Simulation summary

unpassivated germanium (100) in the p(2×2) tilted-dimer structure, surface Ge atom (bonded to 3 Ge, and to N of the adsorbate; 0.6 Å below the adsorbate-free surface's top heavy atom; one of 3 alike) beside the adsorbed product of the step Hf(NEtMe)4 → Hf(NEtMe)3* + NEtMe*, adsorbed at an areal density of 0.78/nm² by r²SCAN ΔSCF on r²SCAN+rVV10 geometries (remark: its lab check passed, but had no case like this; a 3p hole stands in for the 3d one; the product may have lower forms) -> core-level Ge 3d5/2 binding energy (from the vacuum level of the adsorbate-free surface, calibrated to one measured line) 34.09 eV, core-level Ge 3d5/2 binding-energy shift (relative to the substrate's own line) 0.30 eV, initial-state part of the Ge 3d5/2 shift (relative to the substrate's own line) 0.19 eV, final-state (screening) part of the Ge 3d5/2 shift (relative to the substrate's own line) 0.11 eV